ωB97M-V//ωB97X-D3(BJ) predicts that the gas-phase dissociation V(NtBu)Br3⁻ → VBr3⁻ + NtBu (remark: not checked against measurements; far from the other functionals; the double hybrid and the other functionals disagree) has a reaction energy for dissociation at 0 K of 3.40 eV.
ωB97M-V//ωB97X-D3(BJ) gives the gas-phase dissociation Cr(CO)4(NCMe)⁺ → Cr(CO)3(NCMe) + CO⁺ (NCMe: acetonitrile) (remark: not checked against measurements; far from the other functionals; the double hybrid and the other functionals disagree; a ground state's spin is unsure) a reaction energy for dissociation at 0 K of 9.18 eV.